Calculated properties

[r2SCAN] Y2MnAsO8(100) surface (I-4m2), slab thickness = 10.6 Å: E_surf = 0.65 J/m^2
[PET-OMat-S (machine-learned potential)] Cr3Co(001) surface (Cmcm), slab thickness = 6.0 Å: E_surf = 2.76 J/m^2
[r2SCAN+SOC] Sc2Au4ZnGa(10-10) surface (R-3m), slab thickness = 5.3 Å (remark: doubtful: it includes the strain energy of another functional's geometry): E_surf = 0.94 J/m^2
[HISS+SOC] Sc2AsSb(110) surface (P4/mmm), slab thickness = 8.4 Å (remark: doubtful: it includes the strain energy of another functional's geometry): E_surf = 0.60 J/m^2
[r2SCAN] YIrO4(001) surface (P21/c), slab thickness = 3.6 Å: E_surf = 1.18 J/m^2
[HSE06] CaRuO3 (R-3c), (11-20) surface, 5.5 Å film (remark: doubtful: it includes the strain energy of another functional's geometry): E_surf = 1.28 J/m^2
[PBEsol] Ag8In(100) surface (I4/mmm), slab thickness = 17.3 Å: E_surf = 1.11 J/m^2
[SCAN+rVV10] Na2PdSe2(100) surface (Cmc21), slab thickness = 5.5 Å (remark: doubtful: it includes the strain energy of another functional's geometry): E_surf = 0.98 J/m^2
[HSE06] Ba2Y2O5 (C2/m), (010) surface, 6.4 Å film: E_surf = 0.83 J/m^2
[LDA] U2Co2In(100) surface (P4/mbm), slab thickness = 7.3 Å (remark: doubtful: it includes the strain energy of another functional's geometry): E_surf = 2.03 J/m^2
[PBEsol] CsLiSeO4(110) surface (F-43m), slab thickness = 5.8 Å: E_surf = 0.17 J/m^2
[LDA] CoPt3 (Pmmm), (110) surface, 4.4 Å film (remark: doubtful: it includes the strain energy of another functional's geometry): E_surf = 2.18 J/m^2
[mBEEF] HfFeGe (I4/mmm), (100) surface, 5.6 Å film (remark: doubtful: it includes the strain energy of another functional's geometry): E_surf = 2.32 J/m^2
[MACE-MPA-0 (machine-learned potential)] Sc3Mo4(100) surface (I4/mmm), slab thickness = 4.8 Å: E_surf = 1.99 J/m^2
[PBEsol+D3] In4AlP2Sb3(100) surface (C2), slab thickness = 14.6 Å (remark: doubtful: it includes the strain energy of another functional's geometry): E_surf = 0.85 J/m^2
[r2SCAN] Hf5N4(001) surface (I4/m), slab thickness = 9.1 Å: E_surf = 1.66 J/m^2
[HSE06] Sr3Pd2Sn3(010) surface (C2/m), slab thickness = 4.7 Å (remark: doubtful: it includes the strain energy of another functional's geometry): E_surf = 0.90 J/m^2
[r2SCAN] Ru3Co2Ni(11-20) surface (P3m1), slab thickness = 3.9 Å: E_surf = 2.82 J/m^2
[r2SCAN+SOC] Hg2Zn2S3Se(010) surface (Cm), slab thickness = 8.0 Å (remark: doubtful: it includes the strain energy of another functional's geometry): E_surf = 0.28 J/m^2
[r2SCAN] TiTaWAl(110) surface (F-43m), slab thickness = 6.7 Å: E_surf = 2.43 J/m^2
[r2SCAN] SrMg5In6(010) surface (Cmmm), slab thickness = 14.2 Å: E_surf = 0.71 J/m^2
[SevenNet-0 (machine-learned potential)] In2AlNP2(010) surface (Imm2), slab thickness = 7.9 Å: E_surf = 0.52 J/m^2
[r2SCAN] LaFeAl4(001) surface (Pmma), slab thickness = 13.8 Å: E_surf = 1.19 J/m^2
[PET-OMAD-S+D3(BJ) (machine-learned potential)] Cd5S2Se3(100) surface (I-4m2), slab thickness = 6.3 Å: E_surf = 0.62 J/m^2